Calculated properties

Q: What does r²SCAN give for the nickel-containing Σ = 3 (112)[1-10] symmetrical tilt boundary in face-centred cubic Al (interstitial site, solute coverage 5.12 atoms/nm²)?
A: The minimum Ni-Al internuclear distance is 2.38 Å, the d_min(Ni-Ni) is 2.82 Å and the Δδ_n (normal expansion, relative to clean GB) is 0.25 Å.